- rearranged form of bare monoclinic HfO2(001), then modified (added HCl: 0.9 per nm²), recoil ejection of Cl from the surface, kick along the outward normal to the Cl atom, which has 2 Cl-Hf bonds to the surface and lies 0.86 Å below the highest atom, 1.06 nm² cell at 0 K: r2SCAN molecular dynamics (remark: not checked against measurements) residual outward Ek of escaped Cl (est., E_recoil = 7.289 eV) 0.47 eV, residual outward Ek of escaped Cl (est., E_recoil = 8.573 eV) 1.79 eV